Relaxed structures from a DFT study of Ga on Hf's site near the interface of amorphous HfO2 on amorphous InGaZnO4

They can include metastable forms and reference structures, such as a clean host or a free molecule. Learned potentials proposed many of the starting structures, and made any amorphous part.

A periodic cell (Ga41Hf79In40O320Zn40, net moment 1 μB), relaxed in HSE06:
520
Lattice="11 11 0 -11 11 0 0 0 26.3517" pbc="T T T"
O -3.047 12.043 0.041
O 7.958 12.01 -0.002
O -4.965 8.404 0.095
O 6.073 8.42 0.119
In -9.393 9.471 0.064
In 1.728 9.287 0.237
O 4.369 5.724 0.403
O 4.346 16.757 0.439
O -5.712 11.082 0.505
O 5.198 11.101 0.491
O 3.451 8.274 0.649
O -7.668 8.356 0.634
O -0.699 5.444 0.731
Ga 0.854 15.287 0.7
Ga 0.809 4.222 0.768
In -1.375 13.045 0.939
O -0.575 16.59 0.9
Zn 5.272 13.025 0.987
In -1.948 2.474 1.051
O 0.201 7.888 1.125
Zn -5.83 13.031 1.063
O 0.146 18.998 1.121
O -3.313 9.757 1.508
O 7.76 9.791 1.473
Zn 6.968 7.419 1.553
Zn -4.047 7.513 1.594
O -3.809 5.439 1.686
O -3.818 16.365 1.652
In -6.244 9.572 1.791
In 4.855 9.551 1.785
In -1.254 20.462 1.839
O 1.831 5.418 1.934
In -1.279 9.528 1.873
O -10.257 10.331 1.862
O 0.772 10.258 1.85
In 1.939 12.015 1.88
Zn -3.759 11.571 2.017
O 0.758 13.776 1.965
O 1.842 16.323 1.969
Zn 7.299 11.541 2.129
In -9.091 12.066 2.05
O 6.836 13.493 2.138
O 0.955 2.958 2.199
Ga -1.983 5.576 2.195
In 3.659 6.586 2.165
O 3.704 13.149 2.211
Ga -2.007 16.466 2.213
In 3.593 17.631 2.181
O -2.22 7.461 2.295
O -2.253 18.395 2.334
O -7.304 13.151 2.35
O -4.356 13.407 2.369
Ga 0.617 17.728 2.406
Ga 0.734 6.809 2.523
O -1.745 14.629 2.635
O -1.75 3.788 2.743
O -1.73 11.812 2.662
O 5.366 7.744 2.76
O -5.684 7.765 2.759
O 3.243 10.447 2.818
O 9.187 12.027 2.78
Zn 2.889 3.789 2.949
O -7.799 10.427 2.91
Zn 2.996 14.791 2.873
Zn -4.836 15.188 2.906
Zn 6.256 15.182 2.936
O 2.061 7.868 3.127
O 1.943 18.775 3.111
O -5.135 10.826 3.387
O 5.899 10.874 3.416
O 4.492 4.912 3.459
Ga -9.386 9.568 3.547
O 4.552 15.878 3.47
O -0.504 5.994 3.621
Ga 1.672 9.64 3.586
O -0.539 16.897 3.623
Zn 4.237 11.913 3.725
Zn -6.728 11.895 3.789
Zn -2.869 13.43 3.827
In 0.125 14.827 3.774
In 0.116 3.934 3.893
O -0.692 9.276 3.931
O -0.713 20.273 3.913
Zn 8.292 13.449 4.013
O -9.805 11.613 4.141
O 1.243 11.583 4.093
O -3.337 5.992 4.532
In -1.893 7.606 4.525
O -3.354 16.961 4.537
In -1.893 18.561 4.507
In 10.183 11.321 4.6
In -0.794 11.36 4.593
O 2.017 14.982 4.555
O 1.995 4.1 4.677
In -5.224 7.169 4.712
In 5.799 7.163 4.723
Ga -4.151 10.367 4.834
Ga 6.845 10.362 4.891
O 3.672 17.827 4.936
O 3.709 6.863 4.975
O -3.729 8.631 4.97
O 7.277 8.628 4.986
O -4.235 14.254 5.046
O 6.782 14.267 4.988
O -0.842 2.695 5.229
O -2.817 11.658 5.229
O -0.758 13.616 5.185
O 8.193 11.622 5.319
O -8.985 9.396 5.418
O 2.087 9.442 5.444
O 3.752 12.685 5.408
O -7.272 12.669 5.46
In 3.637 15.827 5.528
In 3.659 4.872 5.582
Ga -3.746 4.813 5.881
Ga -3.747 15.792 5.901
In -9 11.584 6.107
In 2.022 11.61 6.099
Zn 5.441 13.137 6.074
Zn -5.578 13.151 6.091
Ga 2.988 19.008 6.118
Ga 3.019 8.035 6.157
O -5.365 5.606 6.293
O -5.018 11.071 6.318
O -5.358 16.607 6.322
O 5.969 11.072 6.359
O -1.088 7.491 6.467
O -0.036 10.729 6.493
O -1.094 18.48 6.454
O -0.057 21.724 6.513
O -6.263 8.467 6.704
O 4.752 8.479 6.771
Zn 0.383 8.782 6.766
Zn 0.374 19.771 6.759
Ga -0.362 14.033 6.934
Ga -0.383 3.044 6.985
Ga -3.265 11.959 7.078
Ga 7.735 11.951 7.144
O -2.675 4.88 7.384
O 1.813 7.423 7.381
O 0.066 15.747 7.422
O -2.675 15.877 7.402
O 1.813 18.414 7.381
O 0.059 4.757 7.459
Ga -6.131 10.135 7.457
Ga 4.865 10.145 7.511
O 3.292 15.499 7.547
O 0.981 1.904 7.617
O 3.296 4.511 7.592
Ga -1.25 6.087 7.593
O 1 12.907 7.599
Ga -1.244 17.074 7.582
Zn -5.455 6.963 7.711
Zn 5.556 6.96 7.74
O -7.879 10.676 7.7
O 3.127 10.719 7.724
O -4.523 13.227 7.713
O 6.476 13.25 7.7
O -1.814 2.154 7.805
O -1.806 13.155 7.756
Zn 1.741 5.605 8.097
O -2.55 10.579 8.065
O 8.451 10.582 8.133
Zn 1.74 16.595 8.073
In -0.617 11.372 8.428
In 10.396 11.368 8.457
O -3.828 7.283 8.687
O 7.184 7.272 8.711
O 0.582 9.529 8.836
O 0.587 20.519 8.844
In -3.212 3.468 8.93
In -3.199 14.442 8.93
O -5.261 10.402 9.023
O 5.747 10.419 9.069
Zn 2.034 2.255 9.162
Zn 2.026 13.25 9.159
Ga 4.193 15.535 9.24
O 4.495 17.435 9.24
Ga 4.202 4.53 9.273
O 4.507 6.434 9.274
O -0.773 6.67 9.334
In -3.461 9.194 9.262
In 7.549 9.175 9.297
Ga -8.634 9.984 9.264
Ga 2.357 9.991 9.269
O -0.768 17.656 9.324
Zn -5.501 12.372 9.452
Zn 5.489 12.397 9.463
O 3.928 13.686 9.545
O -7.066 13.675 9.557
O -7.377 8.899 10.025
O 3.626 8.905 10.011
O -4.9 15.474 10.003
O 6.094 15.485 9.986
O 2.393 5.397 10.117
Ga -0.121 8.327 10.066
O 2.389 16.386 10.09
Ga -0.111 19.308 10.066
O -8.854 11.463 10.277
O 2.147 11.466 10.287
O -3.832 12.953 10.291
O 7.165 12.967 10.284
O -0.918 11.903 10.386
O 10.085 11.907 10.413
In -4.693 6.6 10.541
Ga 3.15 7.136 10.549
Ga 3.143 18.125 10.53
O -1.995 3.963 10.599
In 6.314 6.588 10.562
O -1.745 9.018 10.592
O -1.998 14.958 10.605
O -1.728 20 10.613
Ga -1.389 5.687 10.787
Ga -1.394 16.685 10.782
O 1.352 2.746 10.947
O 1.346 13.751 10.936
O 1.38 7.907 11.057
O -4.531 8.769 11.079
O 6.464 8.765 11.096
Ga -6.1 9.822 11.127
Ga 4.906 9.846 11.105
O 1.382 18.885 11.065
O -5.977 11.649 11.297
O 5.026 11.676 11.313
In -2.674 11.678 11.374
In 8.312 11.679 11.367
Ga 1.7 4.401 11.63
O -2.845 6.427 11.606
Zn -10.354 11.624 11.561
Zn 0.636 11.627 11.551
In -7.62 12.837 11.574
In 3.373 12.851 11.57
Ga 1.688 15.407 11.617
O -2.838 17.428 11.619
Zn -4.239 14.356 11.698
Zn 6.756 14.356 11.697
O -6.475 6.728 11.847
O -0.006 5.202 11.894
O 4.533 6.733 11.877
O -0.009 16.217 11.893
O 3.484 3.912 12.146
O 3.467 14.922 12.149
In -1.139 3.235 12.455
In -2.431 8.453 12.53
In -1.148 14.251 12.474
O 0.275 9.959 12.55
In -2.419 19.452 12.552
O 0.304 20.96 12.565
O -6.759 9.415 12.817
O 4.229 9.421 12.785
Ga 4.445 5.224 12.892
Ga 1.042 8.336 12.942
O -3.072 13.178 12.89
O 7.931 13.179 12.883
Ga 4.437 16.236 12.882
O -2.939 10.509 13.006
O 8.054 10.511 13
Ga 1.053 19.331 12.953
O -4.834 15.53 13.144
O 6.155 15.529 13.133
O -0.216 1.579 13.204
O -0.227 12.579 13.184
O -0.621 7.488 13.32
O -8.35 12.037 13.337
O 2.634 12.033 13.316
O -0.613 18.496 13.344
O 2.004 6.716 13.43
Zn -5.459 8.295 13.549
Zn 5.525 8.277 13.495
O 2.008 17.718 13.451
O 1.171 3.926 13.593
O 1.157 14.928 13.583
Zn -3.26 5.791 13.678
Zn -3.263 16.802 13.7
O -3.766 7.635 13.829
O 7.226 7.645 13.838
Zn -0.717 10.734 13.946
O -1.607 4.607 13.965
Zn 10.309 10.73 13.961
O -1.613 15.626 13.975
Hf 0.223 5.739 14.101
Zn 3.264 10.339 14.137
Hf 0.227 16.74 14.116
Zn -7.737 10.337 14.165
Hf 1.439 2.14 14.479
Hf 1.433 13.139 14.462
Hf -3.583 11.983 14.626
Hf 7.421 11.973 14.613
O 4.246 5.531 14.715
O 1.838 8.873 14.725
O 4.254 16.546 14.707
O 1.844 19.871 14.749
O -5.349 13.274 15.088
O 5.654 13.272 15.08
Hf 2.98 7.165 15.252
O 4.715 8.223 15.327
Hf 2.979 18.165 15.277
O -6.289 8.23 15.362
O -2.035 10.903 15.37
O 8.966 10.891 15.364
Hf -5.343 15.253 15.408
Hf 5.652 15.251 15.395
O -10.332 11.321 15.512
O 0.668 11.332 15.494
O -3.657 5.181 15.613
O -3.662 16.201 15.64
O -4.909 10.847 15.733
O 6.092 10.843 15.719
O -2.56 13.373 15.699
O 8.443 13.364 15.694
O 1.632 5.699 15.796
O 2.883 13.638 15.838
O 1.646 16.684 15.819
O -0.815 6.026 15.876
O -8.127 13.639 15.871
O 0.105 13.806 15.928
O -0.799 17.032 15.893
O 0.118 2.784 15.967
O 3.342 10.758 16.041
O -7.651 10.758 16.073
Hf -1.833 4.286 16.157
Hf -1.822 15.292 16.172
Hf -6.478 12.283 16.545
Hf 4.527 12.269 16.526
Hf -1.009 1.159 16.559
Hf -0.997 12.173 16.552
Hf -9.688 9.754 16.734
Hf 1.31 9.758 16.703
Hf 5.854 9.045 16.775
Hf -5.17 9.07 16.812
O -3.509 8.045 16.944
O 7.527 8.053 16.958
O 2.394 7.881 17.124
O -0.209 8.282 17.094
O 2.386 18.877 17.15
O -0.205 19.284 17.144
O -5.606 15.297 17.343
O 5.402 15.328 17.336
Hf 0.571 6.432 17.4
Hf 0.583 17.427 17.43
Hf 1.749 3.367 17.511
Hf 1.765 14.375 17.471
O -0.139 4.37 17.639
O -0.123 15.357 17.64
O -0.509 10.621 17.788
O 10.503 10.64 17.819
O -2.716 4.645 17.924
O -5.923 7.442 17.943
O 5.099 7.432 17.911
O -2.698 15.641 17.926
O 5.86 12.492 18.037
Hf -1.963 8.759 18.126
O -5.144 12.489 18.055
Hf -4.288 6.145 18.173
O 3.479 13.299 18.249
Hf -4.249 17.129 18.173
Hf -1.95 19.769 18.172
O -1.667 1.987 18.279
O 2.261 10.291 18.337
O -1.68 12.97 18.274
O -7.53 13.285 18.271
O -8.749 10.298 18.371
O 2.081 5.179 18.53
O 5.108 9.946 18.501
O -5.911 9.951 18.545
O -3.053 10.4 18.535
O 7.968 10.423 18.549
O 2.091 16.171 18.542
O 1.034 13.016 18.658
O 1.033 2.078 18.791
Hf 3.544 8.536 19
Hf -7.478 8.528 19.055
Hf 5.227 14.231 19.149
Hf -1.238 3.796 19.25
O -2.893 7.218 19.216
Hf -5.766 14.227 19.166
O -2.877 18.211 19.234
O -0.434 6.223 19.274
Hf -1.172 14.742 19.272
O -0.42 17.185 19.298
Hf -1.323 11.396 19.624
O -5.192 5.325 19.707
O 1.655 7.829 19.68
Hf 6.323 11.272 19.738
Hf 9.685 11.424 19.657
Hf -8.418 11.859 19.709
Hf 2.565 11.862 19.672
O -5.178 16.317 19.699
O 1.661 18.809 19.735
Hf -4.684 11.261 19.758
O -1.023 9.043 19.944
O -1.015 20.085 19.992
O -4.158 13.529 20.201
O 6.843 13.54 20.174
Hf 1.369 5.859 20.333
O -6.426 12.28 20.386
O 4.565 12.277 20.36
Hf 1.366 16.792 20.364
O -2.415 4.801 20.499
O -2.4 15.745 20.455
O 4.237 7.6 20.639
O 3.01 9.945 20.603
O -8.008 9.959 20.649
O 0.533 11.191 20.601
O -1.339 2.252 20.724
O 0.342 4.167 20.704
O -6.729 7.626 20.683
O -10.47 11.237 20.668
O -1.279 13.177 20.712
O 0.385 15.056 20.717
O -6.818 14.83 20.799
O 4.183 14.823 20.785
Hf -1.753 6.666 20.893
O -2.884 11.158 20.91
O 8.109 11.18 20.919
Hf -1.74 17.61 20.906
Hf 0.781 9.16 21.043
Hf 0.78 20.162 21.119
O 6.006 9.903 21.422
O -8.689 13.018 21.406
O 2.275 13.009 21.374
O -4.999 9.921 21.454
Hf 4.654 5.729 21.588
Hf 4.646 16.722 21.578
Hf 0.404 2.374 21.716
O 0.142 7.049 21.729
Hf -3.467 3.578 21.766
Hf -3.439 14.577 21.767
O 0.14 18.003 21.756
O -3.069 7.799 21.879
Hf 0.379 13.227 21.854
O 2.561 16.904 21.937
O -2.999 18.803 21.895
O 2.521 5.922 21.963
Hf 4.189 9.223 22.235
O -4.518 5.224 22.291
Hf -6.83 9.239 22.286
Hf -6.847 13.343 22.332
Hf 4.132 13.321 22.31
O -4.514 16.217 22.274
Hf -3.099 9.755 22.371
Hf 7.903 9.764 22.373
O 2.08 8.69 22.585
O -0.9 9.537 22.551
O 2.106 19.642 22.605
O -0.85 20.57 22.621
O 4.048 11.218 22.834
O -2.096 16.48 22.777
O -2.088 5.543 22.867
O -6.923 11.242 22.877
O -4.804 13.445 22.917
O 6.167 13.411 22.866
O -5.922 7.427 23.128
O 5.056 7.368 23.062
O 4.129 4.277 23.227
O -2.205 13.789 23.186
O 4.146 15.257 23.2
O -2.332 2.932 23.317
O 0.191 1.33 23.434
Hf 1.534 6.965 23.427
O 0.619 11.778 23.433
O 0.374 3.444 23.533
O 0.426 14.339 23.523
Hf 1.51 17.9 23.472
Hf -3.789 6.727 23.573
Hf -3.74 17.696 23.553
O -2.46 11.087 23.99
O 8.454 11.081 23.99
O 7.173 8.748 24.068
O -3.725 8.763 24.108
Ga 10.17 10.292 24.311
O -7.817 13.081 24.251
O 3.253 13.091 24.293
Hf -1.331 15.369 24.318
Hf -1.364 4.444 24.393
Hf -0.577 10.381 24.356
O 0.087 5.996 24.546
O 3.971 9.262 24.484
Hf -3.58 12.914 24.513
O -7.065 9.325 24.552
O -4.846 11.294 24.583
O 6.11 11.308 24.587
Hf 7.315 12.952 24.561
O 0.109 16.838 24.56
O 2.948 6.364 24.69
O 2.988 17.267 24.663
O -5.136 5.858 24.898
O 0.633 8.596 24.889
Hf 4.127 11.226 24.865
Hf -6.819 11.281 24.916
O -5.084 16.878 24.892
O 0.768 19.245 24.896
Hf 1.199 13.037 24.974
Hf 1.26 1.886 25.069
Hf 3.967 15.361 25.15
O -2.44 17.319 25.146
Hf 3.896 4.371 25.188
O -2.499 6.347 25.218
Hf -6.476 7.443 25.333
Hf 4.604 7.429 25.286
O -10.588 10.981 25.427
O -2.875 14.61 25.461
O -2.785 3.618 25.694
Hf 7.335 10.001 25.739
O 5.552 14.096 25.728
O -1.68 20.151 25.732
Hf -0.828 7.249 25.843
Hf -3.707 9.996 25.795
O -5.6 14.095 25.821
Hf -0.767 18.217 25.797
O -1.674 9.21 25.88
O -0.165 11.742 25.906
O -0.319 14.281 25.934
O 2.144 3.701 25.959
O 2.234 14.66 25.991
O -0.276 2.883 26.122
O 2.402 11.345 26.13
Zn -4.277 15.707 26.235
Zn -4.257 4.819 26.272
O -8.424 11.627 26.322
